At the r²SCAN level, monoclinic La$_{3}$Ir$_{2}$Ga$_{4}$ in C2/m shows a nearest neighbours (Ga–Ga) of 2.55 Å, a nearest neighbours (Ir–Ga) of 2.55 Å, a nearest neighbours (La–Ga) of 3.08 Å and a nearest neighbours (La–Ir) of 3.10 Å.
According to r²SCAN, Ba4Ti11O26 in P1 has a nearest neighbours (Ti–O) of 1.69 Å and a nearest neighbours (Ba–O) of 2.62 Å.
At the r²SCAN level, orthorhombic Mg$_{2}$NiCuGe$_{2}$ in Ibam shows a nearest neighbours (Ni–Ge) of 2.41 Å, a nearest neighbours (Cu–Ge) of 2.48 Å and a nearest neighbours (Mg–Ge) of 2.75 Å.
According to r2SCAN+rVV10, monoclinic K$_{3}$LaY$_{2}$Se$_{6}$ in C2/m has a nearest neighbours (Y–Se) of 2.89 Å, a nearest neighbours (La–Se) of 3.00 Å and a nearest neighbours (K–Se) of 3.23 Å.
According to r²SCAN, monoclinic MgV$_{2}$Co$_{3}$Sb$_{3}$ in Cc has a nearest neighbours (V–Co) of 2.36 Å, a nearest neighbours (Co–Sb) of 2.43 Å and a nearest neighbours (Mg–Co) of 2.61 Å.
According to r²SCAN, MgV4S8 in P-1 has a nearest neighbours (V–S) of 2.32 Å and a nearest neighbours (Mg–S) of 2.56 Å.
At the r²SCAN level, orthorhombic Cu$_{7}$Ag in Pmmm shows a nearest neighbours (Cu–Cu) of 2.51 Å and a nearest neighbours (Ag–Ag) of 2.63 Å.
According to r²SCAN, ZrPd12Sn3 in P4/mmm has a nearest neighbours (Pd–Pd) of 2.81 Å, a nearest neighbours (Pd–Sn) of 2.81 Å and a nearest neighbours (Zr–Pd) of 2.81 Å.
According to r2SCAN+rVV10, BrI3Ti in P21/m, monoclinic has a nearest neighbours (Ti–Br) of 2.33 Å and a nearest neighbours (Ti–I) of 2.54 Å.
According to r2SCAN+rVV10, orthorhombic SrAu$_{2}$As$_{4}$ in Fddd has a nearest neighbours (As–As) of 2.44 Å, a nearest neighbours (Au–As) of 2.45 Å and a nearest neighbours (Sr–As) of 3.31 Å.
At the r²SCAN level, Rh3Ga16 in Ccce shows a nearest neighbours (Rh–Ga) of 2.40 Å and a nearest neighbours (Ga–Ga) of 2.58 Å.
At the r2SCAN+rVV10 level, monoclinic K$_{2}$BiCrSe$_{4}$ in P2/m shows a nearest neighbours (Cr–Se) of 2.62 Å, a nearest neighbours (Bi–Se) of 2.90 Å and a nearest neighbours (K–Se) of 3.15 Å.
At the r2SCAN+rVV10 level, tetragonal C$_{8}$H$_{16}$HgMnN$_{12}$S$_{8}$ in I-4 shows a nearest neighbours (N–H) of 1.01 Å, a nearest neighbours (C–N) of 1.18 Å, a nearest neighbours (C–S) of 1.62 Å, a nearest neighbours (Mn–N) of 2.03 Å and a nearest neighbours (Hg–S) of 2.60 Å.
At the r²SCAN level, trigonal Y$_{3}$AgIn$_{2}$ in P-3m1 shows a nearest neighbours (Y–Ag) of 3.12 Å and a nearest neighbours (Y–In) of 3.17 Å.
At the r²SCAN level, orthorhombic Gd$_{3}$B$_{2}$N$_{4}$ in Immm shows a nearest neighbours (B–N) of 1.47 Å and a nearest neighbours (Gd–N) of 2.39 Å.
According to r2SCAN+rVV10, cubic La$_{3}$FeBi in Pm-3m has a nearest neighbours (La–Fe) of 2.62 Å and a nearest neighbours (La–Bi) of 3.70 Å.
According to r2SCAN+rVV10, triclinic C$_{17}$H$_{15}$N$_{3}$O$_{4}$S in P-1 has a nearest neighbours (C–H) of 1.08 Å, a nearest neighbours (O–N) of 1.23 Å, a nearest neighbours (C–N) of 1.31 Å, a nearest neighbours (C–C) of 1.34 Å and a nearest neighbours (O–S) of 1.43 Å.
According to r²SCAN, tetragonal La$_{2}$Ir$_{4}$CuSb$_{3}$ in P-4m2 has a nearest neighbours (Ir–Sb) of 2.55 Å, a nearest neighbours (Ir–Cu) of 2.59 Å and a nearest neighbours (La–Ir) of 3.30 Å.
According to r²SCAN, tetragonal Fr$_{2}$Th(AsO$_{4}$)$_{2}$ in I4$_{1}$/amd has a nearest neighbours (As–O) of 1.69 Å, a nearest neighbours (Th–O) of 2.38 Å and a nearest neighbours (Fr–O) of 3.06 Å.
At the r2SCAN+U+rVV10 level, PbMnVCl6 in P-31c shows a nearest neighbours (V–Cl) of 2.49 Å, a nearest neighbours (Mn–Cl) of 2.53 Å and a nearest neighbours (Pb–Cl) of 2.89 Å.
At the r2SCAN+rVV10 level, orthorhombic CsNaPtBi$_{2}$ in Cmcm shows a nearest neighbours (Pt–Bi) of 2.75 Å, a nearest neighbours (Na–Pt) of 2.93 Å and a nearest neighbours (Cs–Na) of 3.79 Å.
According to r²SCAN, monoclinic Y$_{4}$Sc$_{2}$C$_{3}$S$_{3}$ in C2/c has a nearest neighbours (Sc–C) of 2.35 Å, a nearest neighbours (Y–C) of 2.48 Å and a nearest neighbours (Sc–S) of 2.77 Å.
According to r²SCAN, orthorhombic AgInGaSn in Pmm2 has a nearest neighbours (Ag–Ga) of 2.79 Å, a nearest neighbours (Ga–Sn) of 2.91 Å and a nearest neighbours (Ag–In) of 3.02 Å.
At the r2SCAN+rVV10 level, rhombohedral CsBe$_{2}$SbBr$_{8}$ in R-3 shows a nearest neighbours (Be–Br) of 2.09 Å, a nearest neighbours (Sb–Br) of 2.82 Å and a nearest neighbours (Cs–Br) of 3.79 Å.